We ran HSE06+D3(BJ) on a neutral Zr-on-Hf antisite defect (Zr_Hf) (site 2 of 2) in Hf3 S8 Te2 Zr2 (space group P-3m1) (45-atom cell, from the pure elements) (remark: doubtful: it includes the strain energy of another functional's geometry) and found that its E_f is 0.03 eV.
We ran DFT-LDA on a neutral Sb vacancy defect (Vac_Sb) (3-fold site) in In1 Sb2 Se3 (space group P-3m1) (48-atom cell, from the pure elements) (remark: doubtful: it includes the strain energy of another functional's geometry) and found that its E_f is 1.77 eV.
We ran HSE06 hybrid DFT on a neutral Cd interstitial in Cd4HgZnS6 (space group P3m1) (36-atom cell, from the pure elements) (remark: doubtful: it includes the strain energy of another functional's geometry) and found that its E_f is 1.86 eV.
When a neutral Hf vacancy in Hf2Cr3Mn (space group R-3m) (24-atom cell, from the pure elements) is calculated with r2SCAN+rVV10, the E_f is 5.39 eV.